First-principles data

Q: What does r²SCAN+rVV10 give for a tetragonal TaAs(103)/rhombohedral CdCN2(01-12) junction, coincidence cell 2 (remark: this method failed a lab check: work of separation)?
A: The work of separation W_sep is 0.773 J/m2.

Task: estimate the r²SCAN+rVV10 result for a monoclinic Cu2SiS3(010)/cubic NaI(110) junction.
Answer: work of separation W_sep 0.290 J/m2, shortest nearest-neighbour distance across the interface 2.68 Å and dipole potential step across the interface 1.46 eV